First-principles data

At the PET-MAD-S 1.6 (machine-learned potential) level, CdHg6Se4Te8Zn5 in Fmm2 shows a bulk modulus of 46 GPa.

At the r²SCAN+SOC level, a neutral calcium vacancy defect (site 1 of 2) in Au2Ca2PSb in P3m1 (relative to the pure elements, supercell of 24 atoms) (remark: doubtful: it includes the strain energy of another functional's geometry) shows an energy of formation of 3.3 eV.

According to GGA-PBEsol, the (10-11) surface of As2CoO6 in P-31m (t_film = 9.1 Å) (remark: not the ground state) has a maximum local spin moment of 2.566 μB.

At the r²SCAN+SOC level, a mercury substitutional on cadmium in CdCu2GeSSe3 in P1 (site fraction 1/5) (remark: doubtful: it includes the strain energy of another functional's geometry) shows a substitution energy of 0.9 eV.

At the optPBE-vdW level, Ni substituting for Co (next to 4 Si) in Y2Co4Si3P in P4mm (1 in 16) shows an electronic density of states near the Fermi level (within about 0.4 eV) of 0.663 states/eV per atom, a spin polarization around the Fermi energy of 6.19 % and a maximum local spin moment of 0.274 μB.

According to r²SCAN+rVV10, the (10-10) surface of NiWP2 in P63/mmc (5.7 Å film) has an electronic density of states near the Fermi level (within about 0.2 eV) of 0.621 states/eV per atom.

According to r²SCAN+rVV10, a mercury substitutional on aluminum in strontium aluminum niobate (Sr2AlNbO6) in Fm-3m (site fraction 1/4) (remark: doubtful) has a cell spin magnetic moment of 1 μB and a maximum local spin moment of 0.276 μB.

According to r²SCAN, C2CeCo in Cc has an electronic density of states near the Fermi level (within about 0.2 eV) of 1.490 states/eV per atom.